First-principles data

[LDA] orthorhombic MnGeTe2 in Pmmm, orthorhombic: calculated E_g = 0.20 eV
[HSE06@PBE] In3GaSe4 in Cm: calculated E_g = 0.87 eV